DFT results

| crystal | symmetry | case | theory | remark | result |
|---|---|---|---|---|---|
| hydroxylated (1-102) surface of α-Al2O3 at OH coverages of 4.1 nm⁻² (terminal) and 4.1 nm⁻² (bridging) | - | band of the bend of OH bonded to Al (4 modes per cell) at the reacting site before the step O-H* + HfCl4 → O-HfCl3* + HCl, A_cell = 1.2 nm² | rev-vdW-DF2 | such values missed their lab check in r2SCAN+rVV10 | harmonic wavenumber (intensity-weighted mean) 746 cm-1 |
| AlCl3* → AlCl2* + Cl* on Al/Sc-terminated Al3Sc(111) with 3.0 Cp/nm² preadsorbed | - | lateral cell area: 2.03 nm² | optB88-vdW//rev-vdW-DF2 | the same calculation in rev-vdW-DF2 missed its lab check on clean surfaces' barriers; the saddle has no imaginary mode on a rigid slab; the surface itself rearranges; may include a further rebuilding of the surface; the clean surface's cell may differ in width | energy of the transition state less that on the clean surface, both relative to the gas 0.55 eV |
| parallel GaSe homobilayer undergoing a sliding-induced stacking transition from AbbA BccB to AbbA CaaC | - | 4 GPa pressure applied perpendicular to the layers, first letter is the lowest site, anion sites in capitals | r2SCAN+rVV10 | not checked against measurements | lattice constant (fixed at the lone layer's) 3.751 Å; change in the electrostatic potential step (vacuum above minus below) 88.4 mV; switchable 2D polarization (half the magnitude of the change in the vertical dipole per area) 0.391 pC/m; sliding barrier 46.86 meV per unit cell; sliding barrier per area 3.846 meV/Å²; 2D elastic constant C11 of one layer 84.3 N/m |
| wurtzite ZnO with Li on 16.7% of the cation sites and Ga on 16.7% of the cation sites | - | stress-free, one quasi-random Zn32Li8Ga8O48 cell | r2SCAN+rVV10 | - | mean Born effective charge of O (perpendicular to c) -1.99 e; mean Born effective charge of O (along c) -2.05 e |
| wurtzite AlN | P63mc | Zn on Al's site next to a vacancy of Al, net spin 2 μB at charge -2 and 1 μB at charge -3, in a metastable form at charge -3 | DD-r2SCAN | the pair isn't bound at some charges; from an extrapolated curve; such barriers missed their lab check, and real ones can be far lower | classical capture barrier from the configuration-coordinate curves (electron capture at charge -2) 1.68 eV |
| S at the Mo/TaN coincidence phase boundary, (110) plane of Mo against the Ta-terminated (0001) plane of WC-type TaN | - | 1 solute per 1.05 nm², 15:14 surface unit cell match, twist angle 0.4°, TaN strain 1.4% and -0.7% | r²SCAN | not checked against measurements; an idealized interface, with no sites tried inside the TaN; the host has moments that may be an artifact | free-surface segregation energy from a substitutional site in bulk Mo (negative if bound) (solute on the Mo fracture surface) -4.69 eV |
| the gas-phase dissociative electron attachment e⁻ + Hf(NMe2)3(OAc) → Hf(NMe2)3 + OAc⁻ | - | - | ωB97M-V//ωB97X-D3(BJ) | not checked against measurements | thermochemical threshold energy at 0 K 2.80 eV |
| the fifth transition state in the aqueous oxidation of the Ge-Si bond of Ge(OH)3-SiH3 (a cluster model of SiGe) by H2O2 with F⁻ | - | 3 further explicit waters, etchant at 1 mol/L, its parts already together, multistep oxidation; at this point: Ge-O forms, O-O breaks and H transfer | B3LYP-D4/C-PCM | - | Ge-Si distance (bond to the leaving group) 4.776 Å; magnitude of the imaginary frequency 460 cm-1; Ge-O distance (forming bond) 2.313 Å; angle between the forming bond and the bond to the leaving group 15 degrees |
| bare GaN(10-10) surface | - | C atom (bonded to H and 2 C; C-C 1.38 to 1.39 Å; one of 2 alike) of intact adsorbed pyridine, θ = 1.01 nm⁻² | r2SCAN+rVV10 | - | bond length C-H 1.08 Å; height above the adsorbate-free surface's top heavy atom 3.9 Å |
| slab of hexagonal wurtzite Zn0.67Mg0.33O(0001) in contact on both sides with the (0001) surface of short-circuited zirconium electrodes | - | 8 cation monolayers, zigzag-chain minority-cation order, hcp Zr epitaxially strained to the film, single-domain state | PBEsol on r2SCAN+rVV10 geometries | the same calculation in r2SCAN+rVV10 missed its lab check; an interface reacted; carriers spilled into the film in r2SCAN+rVV10, so barriers and fields reflect a pinned band edge, not the interface; includes any change in the interface's bonding | change in the electron barrier on polarization switching (pointing away from the electrode minus toward it) -0.70 eV |
| Ru2Al3 | I4/mmm | phosphorus trapped by the ruthenium vacancy, P with 4 Ru and 5 Al neighbors, one Al leaving its site to form the antisite Al_Ru, incl. vacancy formation, μ_P from PH3 consumed and H2 released, μ_Ru from pure Ru | r2SCAN+rVV10 on rescaled r2SCAN geometries | not checked against measurements | solution energy (without zero-point energy) 0.67 eV; solution energy (with zero-point energy from r2SCAN) 0.49 eV |
| MgO | Fm-3m | Ti_{Mg}-B_{Mg}, minimum-energy configuration at every charge state | DD-r2SCAN | not checked against measurements | relaxation volume (charge +1, Fermi level at the valence band top) 6.7 Å³; relaxation volume (charge +1, Fermi level at the conduction band bottom) 17.1 Å³ |
| a Si dangling bond (backed by three Si) near the interface of Al2O3 on Si(001) | - | 0.9 Å into the Si from interface 1, the upper (001) face of Si against Al2O3, total charge -1, reaction: Si-H + H in a bond of the channel → bare Si + H2 | HSE06 + transition-state theory with a kT/h prefactor | one path at one site in one model; the atom ends bonded to another, not bare; the bonds that change differ from those named; the products have a lower arrangement; this method missed its lab check | log10 of the zero-point-corrected reverse rate per second (at 125 °C) 0.0; log10 of the zero-point-corrected reverse rate per second (at 400 °C) 5.5 |
| aqueous cleavage of the Ga-O bond of Ga(OH)2(H2O)-OIn(OH)2(H2O) (a cluster model of an oxide of In, Ga, Zn or Sn, such as IGZO or ITO) by oxalic acid | - | plus 3 explicit H2O, etchant conc. 1 M, route beginning with attachment of the incoming group to the metal | ωB97M-V/SMD//B3LYP-D4 | this method missed its lab check; includes the metal's uptake of water; the metal may hold too few waters; forms with a further bridge, which can be much lower, were left out | electronic energy of the reactant complex relative to the separated reactants -118.0 kJ/mol; electronic energy of the first transition state relative to the separated reactants (Ga-O forms) -109.3 kJ/mol; electronic energy of the intermediate relative to the separated reactants (with the bond whole and a new group other than water on the metal) -160.0 kJ/mol; electronic energy of the second transition state relative to the separated reactants (Ga-O breaks) -91.2 kJ/mol |
| the reaction Al(CH3)2Cl2* + RuCl(CO)3* → Ru(CH3)Cl(CO)3* + Al(CH3)Cl2* on Al/Ru-terminated RuAl(110) | - | - | RPBE//rev-vdW-DF2 | a bond is so stretched that an adsorbate may be little more than its pieces; the barrier may be far too high, as the path may not begin at the reactant's lowest pose; the path may not begin at the reactant's pose | activation barrier from the separately adsorbed reactants 1.83 eV |
| MgCp2 adsorbed on fluorinated rutile TiO2(110), with 5.2 terminal F and 5.2 bridging F per nm² | - | adsorbed as the whole molecule, 0.87 per square nanometre | RPBE-D3//r2SCAN+rVV10 | not checked against measurements; partly dissociated, with a bond stretched by over 18%; the gap nearly closes, so it's sensitive to the cell and method; depends on the slab's thickness; the surface is metastable, as it has a lower form | adsorption energy (negative if bound) -1.70 eV |
| ordered Ga0.75Al0.25P | P-43m | point defect C_{i}, chemically ordered alloy, growth conditions giving the lowest formation energy, Δμ(C) = 0 eV with respect to elemental C | r2SCAN with HSE06 band edges | a lower state may be missing; not checked against measurements | formation energy with Fermi level at valence band top (charge +2) 3.65 eV; formation energy with Fermi level at valence band top (charge +1) 3.83 eV; formation energy with Fermi level at valence band top (charge 0) 4.50 eV; formation energy with Fermi level at valence band top (charge -1) 5.95 eV; formation energy with Fermi level at valence band top (charge -2) 8.35 eV; formation energy with Fermi level in mid gap 4.50 eV |
| rhombohedral perovskite LaAlO3 | - | point defect Pt_{La} | DD-RSH-CAM | - | distance from the Pt atom to its nearest neighbour, O (charge +3) 1.95 Å; displacement of the Pt atom from the lattice site (charge +3) 0.91 Å; distance from the Pt atom to its nearest neighbour, O (charge +1) 1.87 Å; displacement of the Pt atom from the lattice site (charge +1) 0.98 Å; distance from the Pt atom to its nearest neighbour, O (charge 0) 2.03 Å; displacement of the Pt atom from the lattice site (charge 0) 0.91 Å |
| lanthanum- and tungsten-doped TiO2 anatase (2 La and 1 W in place of titanium in 16 formula units) | - | most favorable arrangement found, P1 symmetry, no external stress, a ≤ b in the ideal anatase frame | PBEsol | not checked against measurements; the cell is polar, so this may be a frozen ferroelectric's response; includes local shifts around the defects | ionic polarization from formal charges 4.7 μC/cm² |
| non-crystalline HfSiO4 | - | reaction Hf-O + CH3OH → Hf-OCH3 + H-O of one molecule with one Hf-O bond, for one representative 2.02 Å Hf–O bond, attacked Hf coordinated by 6 O, leaving O by 3 Hf, at 113° and 147° to the breaking bond | r2SCAN+rVV10 | barely checked against measurements; a learned potential made the glass; other bonds change too; probably about 0.2 eV too low, to judge by coupled cluster on molecules; the search is unsure in glasses with a metal; includes the molecule's move from another atom, where it may react more easily; the attacked bond doesn't fully break | activation barrier (from the molecule's lowest state beside the bond) 0.79 eV |
| wurtzite Al0.67Sc0.33N(0001) film sandwiched between two Mo(110) electrodes under short-circuit boundary conditions | - | 8 cation planes thick, ordered alloy with zigzag chains of the rarer cation, bcc Mo strained to fit the film, single domain, with 1/3 F added for each outermost cation at its top interface, polarized toward the top interface, planes counted from the interface that the polarization points away from | r2SCAN+rVV10 | not checked against measurements | out-of-plane polar cation-anion offset in cation plane 7 0.50 Å; out-of-plane polar cation-anion offset in cation plane 8 0.55 Å |
| CO2 adsorbed on Al/Cu-terminated η2-CuAl(001) (axes b < c < a) | - | - | optB88-vdW//rev-vdW-DF2 | the same calculation in rev-vdW-DF2 missed its lab check on binding energies | harmonic free energy of adsorption at 10 Pa (200 °C) -0.52 eV; harmonic free energy of adsorption at 10 Pa (300 °C) -0.26 eV; harmonic free energy of adsorption at 10 Pa (400 °C) -0.01 eV |
| amorphous ternary oxide containing gallium and zinc in a mole ratio of 1 to 1 | - | O atom (bonded to 1 Ga and 2 Zn; 3.61 Å from the defect) at interstitial H (charge -1; as a hydroxyl; nearest metals Zn at 2.4 Å, Zn at 2.5 Å, Ga at 2.6 Å, Ga at 2.7 Å and Zn at 2.7 Å) | r²SCAN | such values missed their lab check; a learned potential made the glass; metals trap two of the electrons; includes a lasting rearrangement of the glass | quadrupole coupling C_Q of ¹⁷O 5.33 MHz; field-gradient asymmetry η 0.27 |
| NiAl | Pm-3m | randomly distributed Zn_Al substitutional defects, 6.1 defects per 100 lattice sites, i.e. 12% of the Al sublattice | LDA on PBEsol geometries | - | density of states at the Fermi level 0.42 states/(eV atom) |